Q: What does HSE06 ΔSCF on r2SCAN+rVV10 geometries give for a surface Al atom (bonded to 5 O; 1.5 Å below the adsorbate-free surface's top heavy atom) beside reacted SiMe2(NMe2)2 (split into C4H12NSi (on Al and O) and C2H6N (on Al)) on bare α-Al2O3(0001) (coverage 0.73 per nm²) (remark: its lab check passed, but had no case like this; its calibration, in a metal, may not carry over; other products may be lower)?
A: The Al 2p3/2 core ionization energy (relative to the vacuum level of the surface with no adsorbate, calibrated using one experimental peak) is 78.79 eV.